Computed values

At the G0W0 with spin-orbit coupling level, NaTaSe2 in P-6m2 shows a computed band gap of 0.77 eV.
According to r2SCAN, tetragonal LiPd<sub>2</sub>O<sub>4</sub> in No. 141 has a computed band gap of 0.00 eV.